## InNiCo2 (P4/mmm)
PBEsol results
mean atomic volume: 13 Å^3/atom

## VTiN2 (R-3m), (0001)-plane biaxial strain: -2.25%
PBEsol+DMFT results
calculated VBM–CBM gap: 0.0 eV

## RuIr3Rh4Mn4Si4 (P-43m)
MACE-MPA-0 (machine-learned potential) results
mean atomic volume: 13 Å^3/atom

## MnScF5 (C2/c)
r²SCAN results
remark: doubtful
CBM effective mass: 2.84 mₑ